First-principles data

Within r2SCAN+rVV10 shifted to the HSE06 gap, monoclinic C$_{10}$H$_2$I$_2$O$_2$S$_2$ (space group No. 14) is found to have a n(0) of 2.13, an ε$_∞$ of 4.55, an index of refraction at 589 nm of 2.47, a long-wavelength refractive-index anisotropy of 0.417, a birefringence value (Δn) at λ = 589 nm of 0.695 and a direct-transition absorption onset at α = 1 × 10⁴ cm⁻¹ of 1.75 eV.

Within r2SCAN+rVV10 shifted to the HSE06 gap, LiTl2PaTe4 (space group P2/m) is found to have a n(0) of 3.12, an ε$_∞$ of 9.73, an index of refraction at 589 nm of 3.87, a long-wavelength refractive-index anisotropy of 0.385, a birefringence value (Δn) at λ = 589 nm of 0.542 and a direct-transition absorption onset at α = 1 × 10⁴ cm⁻¹ of 1.60 eV.

TlBCl4 (space group P-421c) was studied in r2SCAN shifted to the HSE06 gap + spin-orbit coupling, where its n(0) equals 1.82, its ε$_∞$ equals 3.32, its index of refraction at 589 nm equals 1.86, its long-wavelength refractive-index anisotropy equals 0.034, its birefringence value (Δn) at λ = 589 nm equals 0.038 and its reciprocal dispersive power equals 32.

Within r2SCAN+rVV10 shifted to the HSE06 gap, trigonal SbTeCl (space group No. 156) is found to have a n(0) of 3.20, an ε$_∞$ of 10.2, an index of refraction at 589 nm of 4.07, a long-wavelength refractive-index anisotropy of 0.371, a birefringence value (Δn) at λ = 589 nm of 0.778 and a direct-transition absorption onset at α = 1 × 10⁴ cm⁻¹ of 1.92 eV.

rhombohedral cesium strontium plutonium oxide Cs$_2$SrPu$_3$O$_{12}$ (space group No. 166) was studied in r2SCAN shifted to the HSE06 gap, where its n(0) equals 2.10, its ε$_∞$ equals 4.42, its index of refraction at 589 nm equals 2.24, its long-wavelength refractive-index anisotropy equals 0.115, its birefringence value (Δn) at λ = 589 nm equals 0.256 and its direct-transition absorption onset at α = 1 × 10⁴ cm⁻¹ equals 2.73 eV.

Within r2SCAN shifted to the HSE06 gap, Dy3NSe3 (space group Pnma) is found to have a n(0) of 2.65, an ε$_∞$ of 7.00, an index of refraction at 589 nm of 2.89, a long-wavelength refractive-index anisotropy of 0.025, a birefringence value (Δn) at λ = 589 nm of 0.051 and a direct-transition absorption onset at α = 1 × 10⁴ cm⁻¹ of 2.32 eV.

trigonal rubidium copper mercury chloride Rb$_3$CuHg$_2$Cl$_8$ (space group No. 164) was studied in r2SCAN+rVV10 shifted to the HSE06 gap, where its n(0) equals 1.98, its ε$_∞$ equals 3.91, its index of refraction at 589 nm equals 2.27, its long-wavelength refractive-index anisotropy equals 0.008, its birefringence value (Δn) at λ = 589 nm equals 0.136 and its direct-transition absorption onset at α = 1 × 10⁴ cm⁻¹ equals 1.86 eV.

Mn4Si7 (space group P-4c2) was studied in r2SCAN shifted to the HSE06 gap, where its n(0) equals 4.75, its ε$_∞$ equals 22.6, its index of refraction at 589 nm equals 4.45, its long-wavelength refractive-index anisotropy equals 0.515, its birefringence value (Δn) at λ = 589 nm equals 1.433 and its direct-transition absorption onset at α = 1 × 10⁴ cm⁻¹ equals 1.38 eV.

Within r2SCAN shifted to the HSE06 gap, orthorhombic CaWON$_2$ (space group No. 26) is found to have a n(0) of 2.66, an ε$_∞$ of 7.07, an index of refraction at 589 nm of 2.90, a long-wavelength refractive-index anisotropy of 0.402, a birefringence value (Δn) at λ = 589 nm of 0.603 and a direct-transition absorption onset at α = 1 × 10⁴ cm⁻¹ of 2.64 eV.

Within r2SCAN shifted to the HSE06 gap, monoclinic rubidium thallium actinium oxide Rb$_3$TlAc$_2$O$_6$ (space group No. 12) is found to have a n(0) of 1.95, an ε$_∞$ of 3.80, an index of refraction at 589 nm of 2.02, a long-wavelength refractive-index anisotropy of 0.096, a birefringence value (Δn) at λ = 589 nm of 0.117 and a reciprocal dispersive power of 15.

monoclinic calcium cerium yttrium nitride CaCeY$_2$N$_4$ (space group No. 10) was studied in r2SCAN shifted to the HSE06 gap, where its n(0) equals 2.89, its ε$_∞$ equals 8.37, its index of refraction at 589 nm equals 3.48, its long-wavelength refractive-index anisotropy equals 0.179, its birefringence value (Δn) at λ = 589 nm equals 0.724 and its direct-transition absorption onset at α = 1 × 10⁴ cm⁻¹ equals 1.32 eV.

Within r2SCAN shifted to the HSE06 gap, tetragonal CeOSe (space group No. 129) is found to have a n(0) of 4.42, an ε$_∞$ of 19.5, an index of refraction at 589 nm of 2.61, a long-wavelength refractive-index anisotropy of 0.589, a birefringence value (Δn) at λ = 589 nm of 0.205 and a direct-transition absorption onset at α = 1 × 10⁴ cm⁻¹ of 0.62 eV.